Computed values

Crystal  Space group  System  Functional  Result
NiMgAs  F-43m  -  r2SCAN  second-order elastic constant C44 43.67 GPa; Voigt-Reuss-Hill Poisson ratio ν_VRH 0.319; longitudinal wave velocity of the polycrystalline aggregate 5.389 km s⁻¹; polycrystalline transverse sound velocity 2.781 km s⁻¹; Debye temperature derived from elastic moduli 370.1 K
tetragonal Ta2Ir12AlGa intermetallic  I4/mmm  -  PET-OMat-S (machine-learned potential)  second-order elastic constant C44 187.0 GPa; Voigt-Reuss-Hill Poisson ratio ν_VRH 0.278; longitudinal wave velocity of the polycrystalline aggregate 5.024 km s⁻¹; polycrystalline transverse sound velocity 2.788 km s⁻¹; Debye temperature derived from elastic moduli 376.4 K
Be3HgSe4  P-43m  -  PBEsol  second-order elastic constant C44 41.17 GPa; Voigt-Reuss-Hill Poisson ratio ν_VRH 0.296; longitudinal wave velocity of the polycrystalline aggregate 4.489 km s⁻¹; polycrystalline transverse sound velocity 2.418 km s⁻¹; Debye temperature derived from elastic moduli 298.2 K
tetragonal CuNpSbO  P4/nmm  -  MACE-MPA-0 (machine-learned potential)  second-order elastic constant C44 29.35 GPa; Voigt-Reuss-Hill Poisson ratio ν_VRH 0.340; longitudinal wave velocity of the polycrystalline aggregate 3.535 km s⁻¹; polycrystalline transverse sound velocity 1.742 km s⁻¹; Debye temperature derived from elastic moduli 220.6 K
tetragonal Mo7Cu intermetallic  I4/mmm  -  PET-OMat-S (machine-learned potential)  second-order elastic constant C44 83.31 GPa; Voigt-Reuss-Hill Poisson ratio ν_VRH 0.337; longitudinal wave velocity of the polycrystalline aggregate 5.759 km s⁻¹; polycrystalline transverse sound velocity 2.856 km s⁻¹; Debye temperature derived from elastic moduli 383.5 K
Lu4Co2NiZn  R-3m  on the lattice of Sc4Co2NiZn  SevenNet-l3i5 (machine-learned potential)  second-order elastic constant C44 41.58 GPa; Voigt-Reuss-Hill Poisson ratio ν_VRH 0.397; longitudinal wave velocity of the polycrystalline aggregate 4.115 km s⁻¹; polycrystalline transverse sound velocity 1.702 km s⁻¹; Debye temperature derived from elastic moduli 226.1 K
hexagonal VCrPt6 intermetallic  P-6m2  -  r2SCAN  second-order elastic constant C44 53.82 GPa; Voigt-Reuss-Hill Poisson ratio ν_VRH 0.358; longitudinal wave velocity of the polycrystalline aggregate 4.431 km s⁻¹; polycrystalline transverse sound velocity 2.081 km s⁻¹; Debye temperature derived from elastic moduli 284.3 K
tetragonal Ni6CuCo intermetallic  P4/mmm  -  MACE-MPA-0 (machine-learned potential)  second-order elastic constant C44 131.6 GPa; Voigt-Reuss-Hill Poisson ratio ν_VRH 0.296; longitudinal wave velocity of the polycrystalline aggregate 6.088 km s⁻¹; polycrystalline transverse sound velocity 3.275 km s⁻¹; Debye temperature derived from elastic moduli 488.9 K
tetragonal lanthanum chromium aluminum oxide (La2CrAlO6)  P4/mmm  at the lattice parameters of Ac2CrAlO6  CHGNet 0.3.0 (machine-learned potential)  second-order elastic constant C44 71.23 GPa; Voigt-Reuss-Hill Poisson ratio ν_VRH 0.304; longitudinal wave velocity of the polycrystalline aggregate 6.266 km s⁻¹; polycrystalline transverse sound velocity 3.323 km s⁻¹; Debye temperature derived from elastic moduli 480.2 K
tetragonal Y5AuIn4 intermetallic  P4/mmm  -  PET-OMat-S (machine-learned potential)  second-order elastic constant C44 41.57 GPa; Voigt-Reuss-Hill Poisson ratio ν_VRH 0.300; longitudinal wave velocity of the polycrystalline aggregate 3.723 km s⁻¹; polycrystalline transverse sound velocity 1.990 km s⁻¹; Debye temperature derived from elastic moduli 223.3 K
tetragonal In4AsSb3  I-42m  -  SOGGA  second-order elastic constant C44 28.84 GPa; Voigt-Reuss-Hill Poisson ratio ν_VRH 0.301; H_V (empirical estimate) 3.278 GPa; longitudinal wave velocity of the polycrystalline aggregate 3.646 km s⁻¹; polycrystalline transverse sound velocity 1.946 km s⁻¹; Debye temperature derived from elastic moduli 202.7 K
rhombohedral Sr4RhAg3 intermetallic  R-3m  at the lattice parameters of Ca4RhAg3  PET-MAD-S 1.6 (machine-learned potential)  second-order elastic constant C44 20.73 GPa; Voigt-Reuss-Hill Poisson ratio ν_VRH 0.349; longitudinal wave velocity of the polycrystalline aggregate 3.835 km s⁻¹; polycrystalline transverse sound velocity 1.849 km s⁻¹; Debye temperature derived from elastic moduli 216.3 K